With transition-state theory on r2SCAN+rVV10, we obtain for an individual Ni adatom at the Au(111) B-step with triangular microfacets (remark: this method missed its lab check on barriers; the adatom is metastable, as it's lower once it enters or rearranges the surface) a rate per path of descending the step by a hop (25 °C) of 130000 s⁻¹, a rate per path of descending the step by a hop (100 °C) of 4e+06 s⁻¹, a rate per path of descending the step by a hop (250 °C) of 2e+08 s⁻¹ and a rate per path of descending the step by a hop (400 °C) of 1.7e+09 s⁻¹.
Calculations on a surface O atom (bonded to H and Zn, and to Ga of the adsorbate; 0.6 Å above the adsorbate-free surface's top heavy atom) beside the adsorbed product of the step O-Ga(NMe2)2* + H2O → O-Ga(NMe2)(OH)* + HNMe2 (earlier: Ga(NMe2)3 monomer binds at O-H and loses NMe2 as HNMe2) on hydroxylated wurtzite ZnO(0001) (5.6 bridging OH/nm²) (surface concentration Γ = 0.92 nm⁻²) with HSE06 ΔSCF on r2SCAN+rVV10 geometries (remark: its lab check passed, but had no case like this; the slab has an unscreened polarization field; the slab's own field lowers the top's lines by roughly 0.2 eV against the substrate's; the product may have lower forms) yield a core-level O 1s binding energy (from the vacuum level of the adsorbate-free surface, calibrated to one measured line) of 535.09 eV and a core-level O 1s binding-energy shift (relative to the substrate's own line) of 1.98 eV.
Calculations on the gas-phase conversion of Ti(N(CH₃)₂)4 to Ti(N(CH₃)₂)3(SiHCl₂) by SiH₂Cl₂ with elimination of HN(CH₃)₂ with transition-state theory with Eckart tunneling on ωB97M-V//ωB97X-D3(BJ) (remark: not checked against measurements; part of the path wasn't followed, so the barrier may be higher) yield a log10 of the reaction probability per collision (100 °C, high-pressure limit) of -16.1, a log10 of the reaction probability per collision (200 °C, high-pressure limit) of -14.1, a log10 of the reaction probability per collision (300 °C, high-pressure limit) of -12.7 and a log10 of the reaction probability per collision (400 °C, high-pressure limit) of -11.7.
With RPBE//r2SCAN+rVV10, we obtain for the etch step (*N)2(*NH)SiF + HF(g) + H2O(g) → (*N)2SiF2···*NH2 + H2O(g) (HF adding across the Si-N back bond (to *NH), with H2O as the proton's relay; biaxially strained by +4%) on β-Si₃N₄(0001) with NH₂ and NH coverages of 6.0 and 6.0 nm⁻² (cell area 1.62 nm²) (remark: r2SCAN+rVV10 missed its lab check on barriers; the saddle covers only part of the step) an activation barrier (from the adsorbed state) of 1.33 eV and an overall barrier (largest rise from any state to a later one, desorption included) of 1.33 eV.
Calculations on bromine-doped 2H-MoS₂ (P63/mmc) at a doping level of 5.8×10²⁰ atoms/cm³ (1.56% S-site substitution) (bulk layered material, dopants in the neutral charge state, periodically repeated, pristine-host r2SCAN+rVV10 cell, Cs (m) point symmetry at the dopant site, without SOC) with r2SCAN on r2SCAN+rVV10 geometries (remark: not checked against measurements; another form is close in energy, and other methods may prefer it) yield an energy of the conduction valley at K relative to the band edge (undoped host) of 0.064 eV and a change on doping in the energy of the conduction valley at K relative to the band edge of 0.030 eV.
Calculations on dimethylamine on bare GaP (110) (molecularly adsorbed at 0.80 per nm²) with r2SCAN+rVV10 yield a deformation energy of the surface of 0.27 eV, a deformation energy of the adsorbate of 0.04 eV, an interaction energy of the deformed adsorbate and surface of -1.93 eV and a nonlocal dispersion term of the adsorption energy of -0.27 eV.
Calculations on Sc on Al's site next to interstitial H in wurtzite AlN in P63mc (charge +1, atom: Sc with 4 N at 2.03 to 2.13 Å, part of the defect) with PBEsol ΔSCF on r2SCAN geometries (remark: such values missed their lab check, which had only other elements) yield a core-level Sc 2p binding-energy shift (relative to Sc on Al's site at charge 0) of 1.06 eV.
With BEEF-vdW on rescaled rev-vdW-DF2 geometries, we obtain for interstitial P in the Mo(111) subsurface (P coverage of 1.9 atoms/nm², most favorable site 2.15 to 4.3 Å beneath the surface) (remark: the same calculation in rev-vdW-DF2 missed its lab check on pure metals; run without spin, though it may be magnetic; metastable, as a structure with a displaced host atom lies over 1 eV lower) an absorption energy (P taken from gaseous PH3 minus 3/2 H2, negative if exothermic) of 3.04 eV and an energy relative to P on the surface of 5.48 eV.
Calculations on aluminum-site cadmium in ordered In₀.₇₅Al₀.₂₅As in P4̄3m (atomically ordered alloy) with r2SCAN+rVV10 with HSE06 band edges (remark: this method missed its lab check) yield a highest stable charge of 0.00 e and a lowest stable charge of -1 e.
Calculations on zirconium-site magnesium complexed with zirconium-site hafnium in monoclinic zirconium(IV) oxide in P2₁/c (charge -1, spin 1/2, about C1 symmetry, nucleus: O with 1 Hf at 2.05 Å and 2 Zr at 2.08 to 2.21 Å, 2.68 Å from the atom with the most spin) with DFT-HSE06 (remark: this charge is never the stable one) yield a principal ¹⁷O hyperfine value (smallest in size) of -2.53 MHz, a principal ¹⁷O hyperfine value (middle in size) of -2.93 MHz, a principal ¹⁷O hyperfine value (largest in size) of -30.9 MHz and a core-polarization part of the isotropic ¹⁷O hyperfine coupling of 7.83 MHz.
Calculations on random substitution of copper by tungsten in copper in Fm3̄m (2.9 defects per 100 lattice sites) with DFT-PBEsol yield a density of states at the Fermi level of 0.35 states/(eV atom).
Calculations on the reaction O-Sn(iPr)(NMe2)2* + H2O → O-Sn(iPr)(NMe2)(OH)* + HNMe2 (co-reactant's ligand exchange; following O-H* + Sn(iPr)(NMe2)3 → O-Sn(iPr)(NMe2)2* + HNMe2; the grafted Sn is bonded to one O of the surface) on hydroxylated (110) face of rutile SnO₂ with 4.7 terminal OH and 4.7 bridging OH per nm² (1.29 nm² supercell) with transition-state theory on rev-vdW-DF2//r2SCAN+rVV10 (remark: r2SCAN+rVV10 missed its lab check on barriers; a lower path may exist; sensitive to the slab's thickness) yield a log10 of the rate of crossing the barrier in s⁻¹ (from the gas at 1 Torr, per free site, 200 °C) of 4.8, a log10 of the rate of crossing the barrier in s⁻¹ (from the gas at 1 Torr, per free site, 300 °C) of 4.3, a log10 of the rate of crossing the barrier in s⁻¹ (from the gas at 1 Torr, per free site, 400 °C) of 4.0, a log10 of the rate constant of crossing the barrier in s⁻¹ (from the adsorbed state, 100 °C) of 8.1, a log10 of the rate constant of crossing the barrier in s⁻¹ (from the adsorbed state, 200 °C) of 8.9 and a log10 of the rate constant of crossing the barrier in s⁻¹ (from the adsorbed state, 300 °C) of 9.5.